Calculated properties

Q: What does GW (G0W0@PBEsol) give for Ge2H12B2N2 (#14) (pressure: 1 GPa)?
A: The computed minimum vertical band gap is 5.726 eV.

Q: What does HSE06 hybrid DFT give for Ca2TiO4 (#91) (+0.5% [001] uniaxial strain)?
A: The computed minimum vertical band gap is 4.937 eV, the strain-induced change in total energy is 0.020 meV/atom and the σ_uniaxial (tensile > 0) is 0.202 GPa.